Simulation summary

With r²SCAN, we obtain for the (311) surface of Fe2TiGa in Fm-3m an E_vac − EF of 3.82 eV.
Calculations on the (101) face of GdCuAs2 in No. 129 with r²SCAN yield an E_vac − EF of 4.53 eV.
With r²SCAN, we obtain for the (013) face of Mn4FeCo3 in No. 71 an E_vac − EF of 3.79 eV.
With r2SCAN+rVV10, we obtain for the (113) face of La2ZnBi4 in No. 115 an E_vac − EF of 4.08 eV.
Calculations on the (11-20) face of LaTiGe3 in No. 194 with r²SCAN yield an E_vac − EF of 4.20 eV.
Calculations on the (102) face of Pr2BiO2 in No. 139 with r²SCAN yield an E_vac − EF of 3.29 eV.
With r²SCAN, we obtain for the (102) face of BiCuOTe in No. 129 an E_vac − EF of 4.02 eV.
Calculations on the (001) face of YCoSi2 in No. 63 (non-spin-polarized) with r²SCAN yield an E_vac − EF of 4.11 eV.
With r²SCAN, we obtain for the (301) face of Pm2YSi2 in No. 127 an E_vac − EF of 3.17 eV.
With r²SCAN, we obtain for the (10-10) surface of TiP in P63/mmc an E_vac − EF of 4.42 eV.
With r²SCAN, we obtain for the (211) face of B2 CaCd in No. 221 an E_vac − EF of 3.05 eV.
Calculations on the (102) surface of HfCuGe2 in P4/nmm with r²SCAN yield an E_vac − EF of 4.50 eV.